Simulation summary

- YSc2Au4In [R-3m]: r2SCAN shortest Sc–Au distance 2.83 Å, shortest Au–In distance 2.89 Å, shortest Y–Au distance 2.98 Å
- Sc4Hf2Sn3C3 [C2/c]: r2SCAN average net Bader charge per Sc atom 1.61 e, average net Bader charge per Hf atom 1.72 e, average net Bader charge per Sn atom -1.04 e, average net Bader charge per C atom -2.26 e
- C4H2N5NaO [P21/c]: r²SCAN+rVV10 pressure coefficient of the band gap dE_g/dP -63.7 meV/GPa, theoretical volume deformation potential of the band gap a_V 1.14 eV, theoretical change in the smallest direct energy gap per unit volumetric strain 0.75 eV, bulk modulus B 17.8 GPa
- VMoFe2 [P4/mmm]: r2SCAN magnetic polarization J 0.72 T, spin polarization at the Fermi level 21 %
- ScZrCu4Al2 [P4/mmm]: r2SCAN formation energy from the elements -0.43 eV atom⁻¹
- Ba3SrSb3 [P213]: r²SCAN+rVV10 D(E_F) 1.02 per eV per atom
- Cu3GaV4O14 [P1]: r²SCAN+U second-order elastic constant C45 -7.9 GPa, second-order elastic constant C46 0.6 GPa, second-order elastic constant C56 1.8 GPa
- BaCuP2 [Cmcm]: r2SCAN plasma frequency ω_p 4.83 eV, RMS Fermi velocity 8.23 ×10⁵ m/s, resistivity–mean free path product (ρλ) 18.4 ×10⁻¹⁶ Ω m², smallest principal plasma frequency 0.94 eV, largest principal plasma frequency 6.34 eV, ρ × λ (best axis) 11.0 ×10⁻¹⁶ Ω m²
- YSc2Mg3 [P4/mmm]: r2SCAN Y magnetic moment 0.06 μ_B
- Zr5AlSn2 [I4/mcm]: r2SCAN average net Bader charge per Zr atom 0.95 e, average net Bader charge per Al atom -1.34 e, average net Bader charge per Sn atom -1.71 e
- Co3NiN [Pm-3m]: r2SCAN shortest Co–N distance 1.85 Å, shortest Co–Ni distance 2.62 Å
- Na3LiTi2Si4O14·2H2O [C2/c]: r²SCAN shifted to the HSE06 gap direct absorption onset at α = 1 μm⁻¹ 5.42 eV, theoretical energy difference ΔE (absorption onset minus band gap) 0.01 eV, direct absorption onset at α = 10 μm⁻¹ 5.43 eV, α_dir(589 nm) 0.00 per μm, theoretical maximum power conversion efficiency of a 0.5 μm thick solar cell from direct absorption 0.0 %
- TlYSeS [P63mc]: r²SCAN+rVV10 n-type DOS effective mass 1.0 m0, N_C (300 K) 2.7e+19 per cm³, energy separation to the next conduction band 0.15 eV, effective mass of holes 0.35 m0, hole density-of-states effective mass 0.38 m0, VB effective density of states at 300 K 5.8e+18 per cm³
- ZrSi2O6 [C2/c]: r²SCAN+SOC valence-band spin splitting 0.00 meV, k-linear spin-splitting coefficient of the valence band 0.00 eV Å, spin splitting of the conduction band 0.00 meV, CB spin-splitting coefficient α 0.00 eV Å
- Ag3Bi3InS8 [R-3m]: r2SCAN bulk modulus 64 GPa
- MoPd3 [I4/mmm]: r2SCAN magnetization M 0.15 μ_B/atom